Computed values

According to GGA-PBE, murashkoite (FeP) (remark: doubtful) has a density of states within about 0.2 eV of the Fermi level of 0.227 states/eV per atom.
According to GGA-PBEsol, GeSn4 in R-3m (remark: doubtful) has a density of states within about 0.2 eV of the Fermi level of 0.086 states/eV per atom.